Calculated properties

Within r2SCAN, an O atom (bonded to 3 In and 1 Zn; 3.27 Å from the defect) at interstitial H (charge +1; as a hydroxyl; nearest metals In at 2.5 Å, In at 2.6 Å, In at 2.7 Å, In at 2.8 Å and In at 3.2 Å) in amorphous indium-zinc oxide (5:1 In:Zn) (remark: not checked against measurements; a learned potential made the glass; without the cell's charged background, about 0.2 eV higher per unit of positive charge; with the core hole its sign may differ) is found to have an initial-state O 1s binding-energy shift (relative to its element's mean in the defect-free film) of 0.35 eV and an initial-state O 1s binding-energy shift (relative to the same atom without the defect) of 0.03 eV.
gaseous Ni(C2H4) (name: (ethylene)nickel) was studied in binary-encounter-Bethe (BEB) theory on G0W0 levels//ωB97X-D3(BJ) (remark: not checked against measurements), where its electron-impact ionization rate coefficient (Maxwellian electrons, kT = 2 eV) equals 1.1e-15 m³/s, its electron-impact ionization rate coefficient (Maxwellian electrons, kT = 3 eV) equals 5.3e-15 m³/s, its electron-impact ionization rate coefficient (Maxwellian electrons, kT = 5 eV) equals 2.3e-14 m³/s and its electron-impact ionization rate coefficient (Maxwellian electrons, kT = 10 eV) equals 9.3e-14 m³/s.
Ga(CH3)3 + SiCl(CH3)3 → Ga(CH3)2Cl + Si(CH3)4 (gas-phase ligand exchange) was studied in ωB97X-D3(BJ), where its activation entropy at 298 K and 1 bar (from separated reactants, singlet path) equals -188.7 J/(mol K) and its zero-point contribution to the activation enthalpy (from separated reactants, singlet path) equals 9.4 kJ/mol.
Within HISS, N on Si's site with added H near the interface of pseudomorphic Si0.75Ge0.25 on Si(001) (7.2 Å into the Si from interface 1) (remark: one site in one model; not checked against measurements) is found to have a passivation reaction energy (negative if exothermic) exchanging atoms with H2 molecules (Fermi level at mid-gap of Si0.75Ge0.25) of -0.73 eV.
The oxygen-silicon pair (OAs–SiGa) in zinc-blende GaAs (charge +2, Cs symmetry, local vibrational mode: the 3rd highest of 4) was studied in r2SCAN, where its share of the mode's kinetic energy (on the defect's Si) equals 0.46, its share of the mode's kinetic energy (on the defect's O) equals 0.42, its share of the mode's kinetic energy (on a Ga 1.98 Å from the defect's O) equals 0.05, its share of the mode's kinetic energy (on an As 2.40 Å from the defect's Si) equals 0.03 and its angle of the motion from a ⟨100⟩ direction (for the defect's Si) equals 10 degrees.
Within DD-PBE0 on HSE06 geometries, the carbon-zirconium pair (CN–ZrAl) in wurtzite AlN (P6_3mc) (charge -1, spin 1/2, about Cs symmetry) is found to have a net spin on all the Al atoms of 0.26 electrons, a net spin on all the C atoms of 0.03 electrons, a net spin on all the N atoms of 0.23 electrons and a net spin on all the Zr atoms of 0.48 electrons.
The reaction HBr(g) → HBr(surface, split or whole) on initially bare rutile GeO2(110) surface at HBr coverage of 1.9 nm⁻² (1.07 nm² cell) was studied in HSE06//r²SCAN+rVV10 (remark: not checked against measurements; sensitive to the slab's thickness), where its mean reaction energy (from zero up to this coverage) equals -1.56 eV and its mean reaction energy (from 0.9 per nm² up to this coverage) equals -1.56 eV.
Within rev-vdW-DF2, F diffusion from a deeper to a shallower site at Co/Si-terminated CoSi2(110) (1.2 F atoms/nm², from its most stable site 2.15 to 4.3 Å deep to that up to 2.15 Å deep) (remark: not checked against measurements; not the effective barrier, as the route passes a lower minimum that would trap the atom) is found to have an energy of the saddle point relative to the starting site (without zero-point energy) of 0.63 eV.
a substrate-free ZrO2 film 6 cation layers thick, cut parallel to the (101) plane of the tetragonal P42/nmc crystal (indexed on a 3.6 × 3.6 × 5.2 Å cell, with 2 H2O taken up on each face per 45 Å² cell) was studied in r²SCAN+rVV10 (remark: not checked against measurements), where its spacing between cation layers 1 and 2 (counted from the surface, mean of both faces) equals 3.037 Å, its spacing between cation layers 2 and 3 (counted from the surface, mean of both faces) equals 2.980 Å and its spacing between cation layers 3 and 4 (counted from the surface, mean of both faces) equals 2.975 Å.
Within HSE06 on r²SCAN geometries, an O atom (bonded to 1 In and 2 Ga; 3.27 Å from the defect) at an O vacancy holding one H (charge -1; as H on metal; the missing O was bonded to 4 In; nearest metals In at 1.9 Å, In at 2.1 Å, In at 2.4 Å, In at 2.9 Å and Ga at 3.5 Å) in amorphous In-Ga-Zn oxide (In:Ga:Zn = 3:2:1) (remark: such values missed their lab check; a learned potential made the glass; it may ionize in a larger cell; metals trap two of the electrons, and in HSE06 such forms are almost never as stable as charge +1) is found to have a quadrupole coupling C_Q of ¹⁷O of 3.87 MHz.
polar orthorhombic (Pca21) Hf0.25Zr0.75O2 with Mg on 3.12% of the cation sites and compensating vacancies on 1.56% of the O sites (stress-free, one quasi-random Zr24Hf7MgO63 cell) was studied in r²SCAN+rVV10, where its mean Born effective charge of Mg equals 2.27 e, its mean Born effective charge of Zr equals 5.31 e, its mean Born effective charge of Hf equals 5.25 e and its mean Born effective charge of O equals -2.64 e.
Niobium incorporated on the silicon sublattice (NbSi) in 4H-SiC (4H polytype, charge -1, spin 1, on the quasi-cubic site of Si, about C3v symmetry, nucleus: C with 3 Si at 1.83 to 1.84 Å and 1 Nb at 2.08 Å, 2.08 Å from the atom with the most spin, mean of 3 alike) was studied in r²SCAN on HSE06 geometries (remark: in a test radical the isotropic part was over 25% off the all-electron value), where its isotropic ¹³C hyperfine coupling a equals -4.41 MHz and its axial ¹³C hyperfine coupling b (A∥ = a + 2b) equals 1.12 MHz.
Within r²SCAN on PBEsol geometries, anti-site disordering in TiSi (Pnma) (long-range order parameter 0.50, where 1 is ordered and 0 random, begun with parallel moments) (remark: the lattice partly rebuilt itself on relaxing; a cell changed shape, which a film might not allow; this functional tends to overestimate metals' moments; relaxed without spin) is found to have a density of states at the Fermi level of 0.61 states/(eV atom) and an energy above the perfect crystal of 0.390 eV/atom.
Within r²SCAN with semicore states, an In atom (bonded to 5 O at 2.07 to 2.28 Å) in amorphous In-Ga oxide (In:Ga = 1:1) (defect-free, quenched sample 8) (remark: such values missed their lab check, which had only other elements; a learned potential made the glass) is found to have a quadrupole coupling C_Q of ¹¹⁵In of 373 MHz.
the reaction Hf(Cp)* → Hf(cyclo[CCHCHCHCH])* + H* on Hf/N-terminated HfN(100) was studied in rev-vdW-DF2, where its C-H distance in the transition state (breaking bond) equals 1.62 Å, its magnitude of the transition state's imaginary frequency (rigid slab) equals 1035 cm-1, its net Bader charge on the adsorbate in the transition state equals -0.34 e and its zero-point correction to the forward barrier equals -0.19 eV.
Au on Si's site next to B on Si's site in diamond cubic Si (Fd-3m) (net spin 2 μB at charge 0 and 3 μB at charge -1) was studied in DD-r²SCAN (remark: the spin is unsure; the pair isn't bound at some charges; from an extrapolated curve; such barriers missed their lab check, and real ones can be far lower), where its classical capture barrier from the configuration-coordinate curves (hole capture at charge -1) equals 0.72 eV.
Within PBEsol, interstitial N at the coincidence interface of Si-terminated CoSi2(111) with N-terminated wurtzite AlN(000-1) (one solute atom per 1.10 nm², matched at 9:13 surface cells, rotated by 13.9°, AlN strained by 0.7% and 0.7%) (remark: not checked against measurements; an idealized interface, with no sites tried inside the AlN) is found to have a segregation energy from its most stable form, which pushes one Co off its site into an interstice, in bulk CoSi2 (negative if bound) (most stable site) of -2.05 eV.
the reaction SiHCl3* → SiHCl2* + Cl* on Ni-terminated δ-Ni2Si(100) (axes b < a < c) precovered with 5.7 Cl per nm² (1.05 nm² cell) was studied in r²SCAN+rVV10//rev-vdW-DF2 (remark: not checked against measurements; the layer rearranges into a higher form than its reference, and a lower one may exist), where its reaction energy (each species adsorbed separately) equals -0.53 eV.
the gas-phase oxidative addition Cu(hfac) + CH3OH → CuH(CH3O)(hfac) (hfac: hexafluoroacetylacetonate) was studied in ωB97M-V//ωB97X-D3(BJ) (remark: this method missed its lab check on transition metals' reaction enthalpies; a species has a lower, rearranged form), where its reaction enthalpy at 298 K equals 126.9 kJ/mol, its Gibbs energy of reaction at 100 °C and 1 bar equals 189.5 kJ/mol, its Gibbs energy of reaction at 200 °C and 1 bar equals 206.9 kJ/mol, its Gibbs energy of reaction at 300 °C and 1 bar equals 224.1 kJ/mol and its Gibbs energy of reaction at 400 °C and 1 bar equals 241.2 kJ/mol.
A Ga atom (neighbours O at 1.82, 1.93 and 1.94 Å; H at 1.54 Å; nearest metal Zn at 3.09 Å; 1.54 Å from the defect) at an O vacancy holding one H (charge +1; as H on metal; the missing O was bonded to 2 Ga and 1 Zn; nearest metals Ga at 1.8 Å, Ga at 2.7 Å, Zn at 3.0 Å, Zn at 3.5 Å and Ga at 3.6 Å) in amorphous gallium-zinc oxide (1:1 Ga:Zn) was studied in HSE06 on r²SCAN geometries (remark: such values missed their lab check; a learned potential made the glass), where its quadrupole coupling C_Q of ⁷¹Ga equals -31.4 MHz and its field-gradient asymmetry η equals 0.30.
Within ωB97M-V//ωB97X-D3(BJ), the gas-phase dissociative ionization e⁻ + Ti(NH2)(NMe2) → Ti(NH2) + NMe2⁺ (rearranged) + 2 e⁻ (remark: not checked against measurements; a structure keeps a stray imaginary mode) is found to have a thermochemical threshold energy at 0 K of 9.22 eV.
Rh on B's site in cubic BAs (F-43m) (with the pure elements as reservoirs) was studied in HSE06 (remark: a hybrid suits this metal reservoir poorly; not checked against measurements), where its formation energy with Fermi level in mid gap equals 2.11 eV, its most stable charge with Fermi level in mid gap equals 0.00 e, its formation energy with Fermi level at valence band top (charge +2) equals 1.50 eV, its formation energy with Fermi level at valence band top (charge +1) equals 1.51 eV, its formation energy with Fermi level at valence band top (charge 0) equals 2.11 eV and its formation energy with Fermi level at valence band top (charge -1) equals 3.58 eV.
Within HISS + one-dimensional multiphonon theory with HSE06 coupling, Sn on Zn's site in zinc-blende ZnSe (F-43m) (net spin 1 μB at charge +1 and 0 μB at charge 0) (remark: from an extrapolated curve; other routes probably dominate; such values missed their lab check badly, and real capture can be far faster) is found to have a direct multiphonon capture cross-section at 300 K (electron capture at charge +1) of 5.9e-16 cm².
Within r²SCAN on r²SCAN+rVV10 geometries, a C atom (bonded to H, 2 C and Hf; C-C 1.40 to 1.43 Å, C-Hf 2.50 Å; one of 3 alike) of intact adsorbed Hf(MeCp)2Me(OMe) on clean (0001) surface of ruthenium (coverage 0.63 per nm²) (remark: partly dissociated, with a bond stretched by over 18%; at best metastable, as a reacted form is lower) is found to have a Bader charge of C (ground state) of -0.14 e, a Bader charge of C (with the core hole, counting its charge) of -1.29 e, an adsorbate's gain of Bader electrons with the core hole (which overstates the charge transfer) of 0.73 and a range of the initial-state C 1s shifts over the like atoms (highest less lowest) of 0.12 eV.
Within rev-vdW-DF2, an ordered monolayer of the amine C10H6F17N (R-NH2 → RNH2*, R = 1H,1H,2H,2H-perfluorodecyl) on clean β-Ga2O3(010) (remark: not checked against measurements; the uncoated surface has a lower, rebuilt form; a small difference, which magnifies errors) is found to have a reaction energy per added molecule (on going from 1.46 to 2.91 per nm², negative if favourable) of -2.1 eV.
a Si vacancy with added 2 H near the interface of SiO2 on the polar faces of 4H-SiC (0.7 Å into the 4H-SiC from interface 1, the Si face, (0001), of 4H-SiC against SiO2) was studied in r2SCAN (remark: one site in one model; the defect moves or rebonds away from this site; includes a wider rearrangement of the stack; a broken-symmetry spin state; not checked against measurements), where its binding energy (positive if bound) relative to 2 separate atoms of interstitial H 7.0 Å into the 4H-SiC (Fermi level at the VBM of 4H-SiC) equals 2.35 eV.
Within r²SCAN-D4//rev-vdW-DF2, the sublimation In2(C12H27O4Si)2(Me)4(s) → In2(C12H27O4Si)2(Me)4(g) (C12H27O4Si has SMILES CC(C)(C)O[Si]([O-])(OC(C)(C)C)OC(C)(C)C) (molecular crystal, space group Pnn2, 2 formula units per primitive cell, hypothetical packing copied from the Al analogue) (remark: the same calculation in rev-vdW-DF2 missed its lab check on differences between like compounds; the real compound may be bridged, and far less volatile) is found to have a static sublimation energy (no vibrations) of 137.3 kJ/mol, a sublimation enthalpy at 298 K (estimated as the static energy minus 2RT) of 132.4 kJ/mol and a D4 dispersion part of the static sublimation energy of 109.2 kJ/mol.
Within r²SCAN+rVV10//rev-vdW-DF2, the reaction Al(Me-amd)Cl2* → Al(Me-amd)Cl* + Cl* on Al-terminated NiAl(100) (Me-amd: N,N'-dimethylacetamidinate) (remark: the same calculation in rev-vdW-DF2 missed its lab check) is found to have an activation barrier from the adsorbed reactant of 0.53 eV and an energy of the transition state relative to the gas-phase reactant of -3.21 eV.
The reaction TiCl2* → TiCl* + Cl* (further dissociation; following TiCl4 → TiCl3* + Cl* and then TiCl3* → TiCl2* + Cl*; the grafted Ti is bonded to four W of the surface) on adsorbate-free W(110) (1.13 nm² cell) was studied in transition-state theory on RPBE//r²SCAN+rVV10 (remark: not checked against measurements), where its log10 of the rate constant of crossing the barrier in s⁻¹ (100 °C) equals 2.3, its log10 of the rate constant of crossing the barrier in s⁻¹ (200 °C) equals 4.5, its log10 of the rate constant of crossing the barrier in s⁻¹ (300 °C) equals 5.9 and its log10 of the rate constant of crossing the barrier in s⁻¹ (400 °C) equals 6.9.
Within HSE06, the yttrium-vacancy pair (YAl–VO) in sapphire (Al2O3) (net spin 1 μB at charge +1 and 0 μB at charge 0) is found to have a transition level above valence band (+1/0) of 4.30 eV and a transition level below conduction band (+1/0) of 3.81 eV.
The band of the rock of CH3 bonded to N (mixed with the antisymmetric deformation of CH3 bonded to N; the highest in wavenumber of 3 such; 4 modes per cell) at the reacting site after the step Hf(NMe2)4 → Hf(NMe2)3* + NMe2* on clean (111) surface of aluminum (1.1 nm² cell) was studied in r²SCAN+rVV10 (remark: such values missed their lab check in r2SCAN+rVV10; the product may have lower forms), where its harmonic wavenumber of the band's lowest mode equals 1229 cm-1 and its harmonic wavenumber of the band's highest mode equals 1273 cm-1.
Within r²SCAN on r²SCAN+rVV10 geometries, an O atom (in C12H29O4Zr; bonded to C and Zr; one of 3 alike) of reacted Zr(OiPr)4 (turned into C12H29O4Zr (with H from the slab, on O)) on α-cristobalite SiO2(101) surface with 4.9 single silanol groups per nm² (coverage 0.61 per nm²) (remark: other products may be lower) is found to have a Bader charge of O (ground state) of -1.24 e, a Bader charge of O (with the core hole, counting its charge) of -0.73 e, an adsorbate's gain of Bader electrons with the core hole (which overstates the charge transfer) of 0.12 and a range of the initial-state O 1s shifts over the like atoms (highest less lowest) of 0.33 eV.